DFT-PBE run on SrMn5As3 in Cmcm finished: mean atomic volume = 16 A^3/atom